We ran r2SCAN+rVV10 on SiAs4Te7 [P-3m1, no. 164] and found that its per-atom electron population of the occupied Si(3p) states is 2.3, its silicon 3p band centre (filled states only, valence band top at zero) is -4.54 eV, its per-atom electron population of the occupied As(4s) states is 1.9, its arsenic 4s band centre (filled states only, valence band top at zero) is -11.06 eV, its per-atom electron population of the occupied As(4p) states is 3.0 and its arsenic 4p band centre (filled states only, valence band top at zero) is -4.42 eV.
We ran r2SCAN on Ga2Au2Pd3 [C2/m, no. 12] and found that its E_f is -0.39 eV/atom.
When Ga4NiSm [Cmcm, no. 63] is calculated with r2SCAN, the per-atom electron population of the occupied Sm(5d) states is 2.4, the occupied Sm 5d band centre relative to E_F is -2.84 eV, the per-atom electron population of the occupied Ni(3d) states is 8.9, the occupied Ni 3d band centre relative to E_F is -2.38 eV, the per-atom electron population of the occupied Ga(4s) states is 1.1 and the occupied Ga 4s band centre relative to E_F is -6.55 eV.
We ran r2SCAN+U on Sr2Cu(OH)6 (strontium hexahydroxocuprate(II)) [P21/c, no. 14] and found that its size of the Cu NMR quadrupolar coupling C_Q is 67.4 MHz and its highest Cu NQR frequency is 33.7 MHz.
When CuCoZr6 [I4/mmm, no. 139] is calculated with r2SCAN (remark: metallic, and in good metals electrons carry most of the heat), the bulk modulus divided by modulus of rigidity is 2.13, the longitudinal acoustic velocity is 4.98 km s⁻¹, the transverse acoustic velocity is 2.67 km s⁻¹, the average acoustic velocity is 2.99 km s⁻¹, the Debye temperature T_D is 327 K and the lower limit of lattice thermal conductivity is 0.78 W/(m·K).
When CsAuNH3 [C2/c, no. 15] is calculated with r2SCAN, the conduction-band effective mass 3° off the bc-plane normal is 0.54 m_e, the electron m* (∥ b) is 0.62 m_e and the effective electron mass at 3° to the c direction is 0.77 m_e.
When Zn4IrSc [F-43m, no. 216] is calculated with r2SCAN shifted to the HSE06 gap, the zero-frequency electronic refractive index is 4.63, the high-frequency relative permittivity is 21.4, the refractive index at 589 nm is 5.41, the direct absorption edge (α = 1 μm⁻¹) is 1.01 eV, the computed blueshift of the absorption onset from the bandgap is 0.03 eV and the direct absorption edge (α = 10 μm⁻¹) is 1.42 eV.
When Rb2SrMnBr6 [Fm-3m] is calculated with r2SCAN+U+rVV10, the computed E_g (direct) is 4.38 eV.